Calculated properties

We ran HSE on Sr$_{4}$PbS$_{5}$ (I4/m) and found that its theoretical smallest direct gap is 3.047 eV.

When RbNa$_{2}$As (Fm$\bar{3}$m) is calculated with GGA-PBEsol, the energy of formation is -0.32 eV per atom.